Within r²SCAN, Hf3NbZn8 [P3m1] is found to have a resistivity–mean free path product along the worst axis of 29.8 ×10⁻¹⁶ Ω m² and a current spin polarisation P of 0.0 %. Within r²SCAN, Ti2Pd2In [P4/mbm] is found to have a n(Ti 3d) per atom summed over filled states of 2.8, a mean energy of the filled titanium 3d states measured from the Fermi level of -2.05 eV, a n(Pd 4d) per atom summed over filled states of 9.2, a mean energy of the filled palladium 4d states measured from the Fermi level of -4.08 eV, a n(In 5s) per atom summed over filled states of 1.2 and a mean energy of the filled indium 5s states measured from the Fermi level of -6.12 eV. Within r²SCAN, MgIrO4 [P2_1/c] is found to have a 5d-projected local density of states at the Fermi level per eV per iridium atom of 0.22 and a 2p-projected local density of states at the Fermi level per eV per oxygen atom of 0.092. Fr2LiYbBr6 [Fm-3m] was studied in r²SCAN+rVV10, where its mass density equals 5.57 g/cm^3 and its formation energy per atom including spin-orbit coupling equals -1.976 eV atom⁻¹. Within r²SCAN, AgZn2Ga [R3m] is found to have a reflectance trough wavelength of 660 nm and a reflectance at the dip minimum of 77 %. Within r²SCAN+U, SrMnTi(PO4)3 [Cc] is found to have a magnetization of 0.20 T. Sr2Nb2O7 [C2/m] was studied in r²SCAN, where its magnitude of CQ(Nb) equals 72.5 MHz and its highest pure quadrupole resonance frequency of niobium equals 12.0 MHz. Within r²SCAN, Ag2ScAlO4 [P-3m1] is found to have a ΔEf of -2.27 eV atom⁻¹.